Calculated properties

| Compound | Symmetry | Case | Functional | avg. transverse strain ε$_T$ [%] |
|---|---|---|---|---|
| tetragonal Al$_3$NAs$_2$ | I$\bar{4}$m2 | uniaxial strain ε = +1.5% along [110] | r²SCAN | -0.483 |